Simulation summary

compound; symmetry; system; theory; remark; result
epsilon-InSe; -; neutral indium monovacancy (V(In)), in the indium-rich limit; r2SCAN+rVV10; -; defect formation energy 2.57 eV
trigonal In2SnSe; P-3m1; -; r2SCAN+rVV10; -; energy of formation -0.18 eV per atom
(010) orthorhombic Ca5Al2Sb6 surface; Pbam; -; r2SCAN+rVV10; -; surface energy 0.80 J/m²
(010) orthorhombic Zr2ZnN surface; Cmcm; -; PBEsol; -; surface energy 1.71 J/m²
monoclinic Cu8Ga7SiO16; C2/m; -; r2SCANh; -; "density 6.19 g/cm³; energy above competing phases 97 meV/atom"
CuCrP2S6; C2; -; r2SCAN+rVV10; -; "density 3.22 g/cm³; energy above competing phases 14 meV/atom; cohesive energy 3.83 eV/atom"
cubic MgSc2Te4; Fd-3m; -; r2SCAN+rVV10; -; bulk modulus 49 GPa
hexagonal YGaO3; P6_3cm; -; the study of doping limits (r2SCAN, against HSE06's band edges); -; "n-type doping limit below the conduction-band bottom -0.17 eV; p-type doping limit above the valence-band top 1.71 eV"
Ca2(C2O4)Cl2·2H2O; C2/m; -; r2SCAN+U, scaled to measurement; -; energy of Mn²⁺'s emission from r2SCAN+U 2.20 eV
Cu2ZnSnSe2S2; Fmm2; -; HSE06; -; "calculated least direct gap 0.83 eV; calculated band gap with spin-orbit coupling 0.81 eV"
Co4Al3Si; Im-3m; -; r²SCAN; -; root-mean-square Fermi velocity 6.13 10⁵ m/s
(10-12) trigonal CoCu3Ga6 surface; P3m1; -; r²SCAN; on the first side of (10−12), N next to Ga, H to Co; "barrier to splitting gaseous NH3 in r2SCAN 0.42 eV; barrier to splitting adsorbed NH3 in r2SCAN 1.31 eV; transition-state energy for splitting NH3 in r2SCAN 0.415 eV"